Simulation summary

With r2SCAN+rVV10, we obtain for Bi1 Rb2 S3 Tl1 (P-1) a net magnetic moment of 0.00 μB per atom. Calculations on Fe2 O10 Sr7 (R-3m) with r2SCAN yield a net magnetic moment of 0.00 μB per atom. Calculations on Br1 Ca2 Cl5 Cs2 (Amm2) with r2SCAN+rVV10 yield a net magnetic moment of 0.00 μB per atom. Calculations on Pb1 Se3 Tl4 (P4/ncc) with r2SCAN+rVV10 yield a net magnetic moment of 0.00 μB per atom. Calculations on Fe1 H4 N1 S2 (C2/c) with r2SCAN yield a net magnetic moment of 0.00 μB per atom. Calculations on Na1 O5 Ta1 Ti1 (C2/c) with r2SCAN+U yield a net magnetic moment of 0.00 μB per atom. With r2SCAN+rVV10, we obtain for K2NiAs2 (Cmcm) (remark: the magnetic order is undecided) a net magnetic moment of 0.09 μB per atom. With PBE, we obtain for Ti3Al2B4N3 (P-3m1) a net magnetic moment of 0.00 μB per atom. With r2SCAN, we obtain for LuCu4In (F-43m) a net magnetic moment of 0.00 μB per atom. Calculations on La3 Rh2 Si3 (Cmcm) with r2SCAN yield a net magnetic moment of 0.00 μB per atom. With r2SCAN+rVV10, we obtain for cesium calcium bromide (Cmcm) a net magnetic moment of 0.00 μB per atom. Calculations on Ge3 O6 Sr1 (P-31c) with r2SCAN yield a net magnetic moment of 0.00 μB per atom.